Computed values

| Compound | Space group | Functional | Remark | Formation energy [eV atom⁻¹] |
|---|---|---|---|---|
| Sr4Ni4Sn7Si | Cm | SOGGA11 | doubtful: it includes the strain energy of another functional's geometry | -0.6 |
| ZnRh4Zr2Sc | R-3m | r²SCAN | - | -0.9 |
| Sn2SbSe4 | Fdd2 | rMS-RPBEl | doubtful: it includes the strain energy of another functional's geometry | -0.2 |
| Zn4Mg3Se7 | R3m | SOGGA | - | -0.8 |